free pair of neutral scandium and gold atoms, lowest state found, impact parameter b = 0, vs. Ecm by scalar-relativistic Hartree-Fock (remark: not checked against measurements) -> distance of closest approach (at 1000 eV) 0.638 Å, distance of closest approach (at 3000 eV) 0.4526 Å